Compound & Space group & Functional & PBEsol Reuss bulk modulus KR at 300 K [GPa] \\
\hline
DyPdBi & F-43m & PBEsol, Reuss's bound at 300 K & 86.6 \\
trigonal MgMo3N5Zn & P3m1 & PBEsol, Reuss's bound at 300 K & 267.9 \\
Hf4Zr4N & P-3m1 & PBEsol, Reuss's bound at 300 K & 117 \\
orthorhombic BC5La & Amm2 & PBEsol, Reuss's bound at 300 K & 136 \\
beta-SiZr & Cmcm & PBEsol, Reuss's bound at 300 K & 147 \\
tetragonal Hg3IrTm4 & P4/mmm & PBEsol, Reuss's bound at 300 K & 89.2 \\
CsCl-type TbTl & - & PBEsol, Reuss's bound at 300 K & 59.5 \\
tetragonal Hg5Mg3Zr & I4mm & PBEsol, Reuss's bound at 300 K & 61.2 \\